Computed values

Mg3HfZr2Ir3Al3 (space group No. 44) by GGA-PBEsol -> volume per atom 16.3 Å³ per atom
ordered Sn0.5Si0.5P (space group No. 122) by r2SCAN meta-GGA -> volume per atom 21.7 Å³ per atom
Nb2Ru (space group P-3m1) by r²SCAN+rVV10 -> volume per atom 16.2 Å³ per atom
lithium tantalum bismuth oxide Li3Ta2BiO9 (space group No. 164) by SCAN+rVV10 -> volume per atom 12.6 Å³ per atom